DFT results

BaAlNbO5 (C2/c), La on Ba's site; r2SCAN with HSE06 band edges (remark: further charges may be stable; Its formation energy is below zero at every Fermi level, so either the crystal takes up this defect in bulk, or a competing phase that would limit it isn't listed); emission width at 300 K (hole capture at charge 0) 0.62 eV
MoNbO4(010) surface (Cmmm), O termination above NbMoO2; r2SCAN+U; outer atoms move out from slab middle (O) -0.04 Å
H-lanthanum borate (P21/m), O vacancy (V_O), 2e site at (0.83, 0.25, 0.88), most favorable growth conditions for the defect; r2SCAN with HSE06 band edges; formation energy with Fermi level in mid gap 0.72 eV
θ-aluminum oxide, pair made of a N atom occupying an O lattice site and a N atom occupying an O lattice site (N_O–N_O); hybrid DFT (HSE06); transition level above valence band (+3/+2) 1.01 eV; transition level below conduction band (+3/+2) 5.56 eV; transition level above valence band (+2/0) 1.55 eV; transition level below conduction band (+2/0) 5.02 eV; transition level above valence band (0/-2) 3.96 eV; transition level below conduction band (0/-2) 2.61 eV
AgGa0.233In0.767O2 (R-3m), configurationally random alloy; DFT (r2SCAN); volume 14.1 Å³/atom
ZnK3H5(110) surface (I4/mcm), half a plane of K2H2 termination above K, from the bulk band edges; DFT (r2SCAN); electron affinity 0.17 eV
Ti2Cu3 (P4/nmm), (100) surface, ending in Ti2Cu3 over Ti2Cu3; DFT (r2SCAN); outer atoms move out from slab middle (Ti) -0.06 Å; outer atoms move out from slab middle (Cu) -0.08 Å
HfBa2Te2S2(210) surface (I4/mmm), HfBa2Te2S2 termination above HfBa2Te2S2, from the bulk band edges; r2SCAN+rVV10; ionization energy 4.76 eV